When a sheet of SnSb$_2$Te$_4$ [R$\bar{3}$m, #166] (number of layers: 2) is calculated with rev-vdW-DF2, the m$_e$* is 0.09 m_0.

We ran DFT-PBEsol on YAl3F12 [Im-3m] and found that its m$_e$* is 0.58 m_0.

We ran r2SCAN+D3(BJ) on a sheet of Sb$_4$S$_3$Se$_3$ [P2/m, #10] (1 ML) and found that its m$_e$* is 0.16 m_0.

We ran PBE+D3(BJ) on a sheet of rhombohedral Bi$_2$Se$_3$ [R$\bar{3}$m, #166] (number of layers: 2) and found that its m$_e$* is 0.10 m_0.